Within ωB97M-V//ωB97X-D3(BJ), the gas-phase dissociative electron attachment e⁻ + Si2H5(NiPr2) → SiH3SiH2NCH(CH3)2 + iPr⁻ (parent molecule: (diisopropylamino)disilane) (remark: not checked against measurements) is found to have a thermodynamic energy threshold E$_{thr}$ at 0 K of 3.71 eV.
the gas-phase dissociative ionization e⁻ + GeHMeCl → GeHCl⁺ + CH3 + 2 e⁻ was studied in PBE0-D3(BJ)//ωB97X-D3(BJ) (remark: not checked against measurements), where its thermodynamic energy threshold E$_{thr}$ at 0 K equals 11.11 eV.
Within B2GP-PLYP-D3(BJ)//ωB97X-D3(BJ), the gas-phase dissociative ionization e⁻ + BMe → B + CH3⁺ + 2 e⁻ (remark: not checked against measurements) is found to have a thermodynamic energy threshold E$_{thr}$ at 0 K of 13.61 eV.
the gas-phase dissociative ionization e⁻ + Ru(CO)4(SMe2) → Ru(CO)3(SMe2) + CO⁺ + 2 e⁻ was studied in PBE0-D3(BJ)//ωB97X-D3(BJ) (remark: not checked against measurements), where its thermodynamic energy threshold E$_{thr}$ at 0 K equals 15.28 eV.
Within B2GP-PLYP-D3(BJ)//ωB97X-D3(BJ), the gas-phase dissociative ionization e⁻ + HiPr-fmd → iPr-fmd⁺ (rearranged) + H + 2 e⁻ (parent molecule: N,N'-diisopropylformamidine) (remark: this method's mean absolute error is over its lab check's limit) is found to have a thermodynamic energy threshold E$_{thr}$ at 0 K of 9.61 eV.
Within r2SCAN-D4//ωB97X-D3(BJ), electron-impact dissociative attachment of TaF$_{5}$(PH$_{3}$) gas forming TaF$_{4}$(PH$_{3}$) and F⁻ (remark: not checked against measurements) is found to have a thermodynamic energy threshold E$_{thr}$ at 0 K of 2.98 eV.
Within r2SCAN-D4//ωB97X-D3(BJ), the gas-phase dissociative ionization e⁻ + SiF3(NMe2) → SiF3 + NMe2⁺ + 2 e⁻ (remark: not checked against measurements; a ground state's spin is unsure; the ion is taken intact, though it has a lower isomer) is found to have a thermodynamic energy threshold E$_{thr}$ at 0 K of 12.78 eV.
Within CCSD(T)//ωB97X-D3(BJ), the process e⁻ + MoO(NH$_{2}$)$_{2}$ → MoO(NH$_{2}$) + NH$_{2}$⁻ (dissociative attachment, gas phase) (remark: not checked against measurements; some of this molecule's thresholds have a large triples correction; a ground state's spin is unsure) is found to have a thermodynamic energy threshold E$_{thr}$ at 0 K of 3.01 eV.
the gas-phase dissociative electron attachment e⁻ + Ga(vinyl)3 → Ga(vinyl)2 + C2H3⁻ was studied in B2GP-PLYP-D3(BJ)//ωB97X-D3(BJ) (remark: not checked against measurements), where its thermodynamic energy threshold E$_{thr}$ at 0 K equals 3.06 eV.
Within PBE0-D3(BJ)//ωB97X-D3(BJ), the gas-phase dissociative electron attachment e⁻ + Cu(acac)(C2H4) → Cu(C2H4) + acac⁻ (acac: acetylacetonato) (remark: not checked against measurements) is found to have a thermodynamic energy threshold E$_{thr}$ at 0 K of 1.96 eV.
the gas-phase dissociative ionization e⁻ + As(CF3) → As + CF3⁺ + 2 e⁻ was studied in PBE0-D3(BJ)//ωB97X-D3(BJ) (remark: not checked against measurements), where its thermodynamic energy threshold E$_{thr}$ at 0 K equals 11.38 eV.
Within ωB97M-V//ωB97X-D3(BJ), the gas-phase dissociative ionization e⁻ + ZrCl(OMe) → Zr(OMe)⁺ + Cl + 2 e⁻ (remark: not checked against measurements; a ground state's spin is unsure) is found to have a thermodynamic energy threshold E$_{thr}$ at 0 K of 11.09 eV.
the gas-phase DEA channel RuH$_{2}$(CO) + e⁻ → RuH$_{2}$⁻ + CO was studied in CCSD(T)//ωB97X-D3(BJ) (remark: not checked against measurements), where its thermodynamic energy threshold E$_{thr}$ at 0 K equals 1.45 eV.
Within ωB97M-V//ωB97X-D3(BJ), the dissociative attachment process e + RuCl2(CO) → Cl + RuCl(CO)⁻ in the gas phase (remark: not checked against measurements) is found to have a thermodynamic energy threshold E$_{thr}$ at 0 K of 0.98 eV.
Within CCSD(T)//ωB97X-D3(BJ), ion-pair production in the gas phase (e + ReO$_{3}$Br → ReO$_{2}$Br⁺ + O⁻ + e) (remark: not checked against measurements; some of this molecule's thresholds have a large triples correction) is found to have a thermodynamic energy threshold E$_{thr}$ at 0 K of 14.15 eV.
Within B2GP-PLYP-D3(BJ)//ωB97X-D3(BJ), the gas-phase ion-pair formation e⁻ + IrCl2 → IrCl⁺ + Cl⁻ + e⁻ (remark: not checked against measurements) is found to have a thermodynamic energy threshold E$_{thr}$ at 0 K of 9.49 eV.